Simulation summary

Compound  Symmetry  Theory  Lightest principal electron mass [m_e]  Maximum directional electron effective mass [m_e]  Vertical energy gap from the conduction band edge to the next band up [eV]  Minimum energy separation to the next conduction band for states near the CBM [eV]  Magnitude of the exchange splitting of the conduction band edge [eV]  Minimum eigenvalue of the hole effective-mass tensor [m_e]
KY2AgO4  P-3m1  DFT (r2SCAN)  0.96  1.50  1.68  1.25  0.00  2.25
Ca7Ag16CdTe16  P2/m  DFT (r2SCAN)  0.29  3.61  1.56  1.44  0.00  0.57